DFT results

According to r²SCAN, CoFeSi2 (P21, no. 4) has a calculated energy band gap of 0.00 eV.